First-principles data

[r²SCAN] Sc4C (scandium carbide) in P-3m1, #164, (01-14)-oriented surface: surface formation energy = 1.22 J m-2
[r²SCAN] Sc6CoSb2 (scandium cobalt antimonide) in P-62m, #189, (11-20)-oriented surface: surface formation energy = 1.12 J m-2
[r2SCAN+U] NiGa2O4 in Imma, (001) surface: surface formation energy = 1.55 J m-2
[r2SCAN+rVV10] Na3HgF6 in R3, (01-15) surface (remark: perhaps lowered by a distortion): surface formation energy = 0.43 J m-2
[r²SCAN] Cd4OS3 in Pmn21, #31, (110)-oriented surface: surface formation energy = 0.46 J m-2
[r²SCAN] YbBr2 (ytterbium bromide) in Pbcn, #60, (100)-oriented surface: surface formation energy = 0.30 J m-2
[r²SCAN] YbMg2Bi2 in P-3m1, (11-22) surface: surface formation energy = 0.89 J m-2
[r²SCAN] Pd5Si (palladium silicide) in C2/m, #12, (11-1)-oriented surface: surface formation energy = 1.52 J m-2
[r²SCAN] Y2Ge5 (yttrium germanide) in Pmmn, #59, (112)-oriented surface: surface formation energy = 0.84 J m-2
[r²SCAN] BiZrO4 (bismuth zirconium oxide) in P-1, #2, (010)-oriented surface: surface formation energy = 0.81 J m-2
[r2SCAN+rVV10] PdIn6Sn2 in C2, (001) surface: surface formation energy = 0.63 J m-2
[r2SCAN+rVV10] intermetallic SrCdBi2 in I4/mmm, #139, (103)-oriented surface: surface formation energy = 0.61 J m-2
[r²SCAN] RbSrNb2O6 (rubidium strontium niobium oxide) in P4/mmm, #123, (100)-oriented surface: surface formation energy = 1.01 J m-2
[r²SCAN] PdTe5 (palladium telluride) in P-3m1, #164, (01-13)-oriented surface: surface formation energy = 0.19 J m-2
[r²SCAN] Au2O3 (gold oxide) in Fdd2, #43, (101)-oriented surface (remark: may be polar): surface formation energy = 0.93 J m-2
[GGA-PBEsol] TiCrC2 in P63/mmc, (10-10) surface, no spin: surface formation energy = 2.78 J m-2